Calculated properties

1. BeLiO₄V (space group I4̄, no. 82): r²SCAN lattice constant a 4.492 Å, lattice constant c 7.630 Å, density 2.824 g/cm³, mean distance to the nearest neighbour 1.696 Å, shortest distance from Li to its first shell of neighbours 2.035 Å, longest distance from Li to its first shell of neighbours 2.035 Å